r²SCAN, of the electrons alone gives CaZr(BO3)2 (R-3) a Δn of 0.135 and an index of refraction (n) of 1.817.

r²SCAN, of the electrons alone, at long wavelengths predicts that KLi2F3 (I4/mmm) has a Δn of 0.001 and an index of refraction (n) of 1.413.

r²SCAN, of the electrons alone predicts that TlPbSCl (Cmcm) has a Δn of 0.335 and an index of refraction (n) of 2.891.

r²SCAN, of the electrons alone, at long wavelengths predicts that GaGeTe (R-3m) has a Δn of 0.452 and an index of refraction (n) of 3.240.

r²SCAN, of the electrons alone, at long wavelengths predicts that KVBr6 (R-3) has a Δn of 0.268 and an index of refraction (n) of 3.149.

r²SCAN, of the electrons alone, at long wavelengths predicts that NaAlSe2 (I4/mcm) has a Δn of 0.191 and an index of refraction (n) of 2.254.

r²SCAN, of the electrons alone, at long wavelengths gives AuInCl4 (C2/c) a Δn of 0.105 and an index of refraction (n) of 1.860.

r²SCAN, of the electrons alone, at long wavelengths gives RbNaSnF6 (Pbcn) a Δn of 0.006 and an index of refraction (n) of 1.412.